Computed values

Ag2HgGeO4 (space group Fmm2) by GGA-PBEsol => computed bandgap energy 0.0 eV